Simulation summary

Within r2SCAN meta-GGA, Sn substituting for Sb in Ba2SrSb2 (space group P-3m1) (1 in 12) is found to have an energy of substitution of 1.82 eV.

Within HSE06 hybrid DFT, the (110) surface of NiCuTe (space group F-43m) (10.2 Å film) is found to have a calculated electronic band gap of 0.00 eV.

Within SevenNet-l3i5 (machine-learned potential), S(O) (site 1 of 6) in La3LuO6 (space group Pm) (sublattice concentration 1/18) is found to have an energy of substitution of 2.50 eV.

Within r2SCAN+rVV10, Be2Cl3I (space group Cm) is found to have a calculated maximum bandgap in the neighbourhood of the Fermi energy of 5.835 eV and a calculated energy separation between the highest filled and lowest empty states of 5.835 eV.

C substituting for O (site 2 of 2) in MgSiO3 post-perovskite (space group Cmcm) (1 in 36) was studied in r2SCAN+D3(BJ)-ATM, where its energy of substitution equals 8.54 eV.

Sr2SiO4 (010) (space group Fddd) (slab thickness = 7.6 Å) was studied in GW (G0W0@r2SCAN), where its calculated electronic band gap equals 4.88 eV.

Within r2SCAN meta-GGA, Va(Zn)[0] in CaZn4Si3 (space group P4/mmm) (32-atom supercell) is found to have a N(E) within ~0.4 eV of EF of 0.212 states/eV per atom.

Al(Ti)[0] (site 2 of 3) in Ti5Al2N3 (space group R-3m) (40-atom supercell) was studied in r2SCAN meta-GGA, where its N(E) within ~0.4 eV of EF equals 0.431 states/eV per atom.